crystal, space group, method, result
monoclinic Ge5Se4S, #12, DFT (r2SCAN), density 5.44 g/cm³; energy above competing phases 120 meV/atom; cohesive energy 3.38 eV/atom
tetragonal PtRu2Nb, #123, r2SCAN+rVV10, volume 14.6 Å³ per atom
tetragonal In2AgSbTe2, #119, r2SCAN+rVV10, formation energy -0.28 eV per atom
orthorhombic PtNi2LaB, #74, DFT (r2SCAN), volume 15.7 Å³ per atom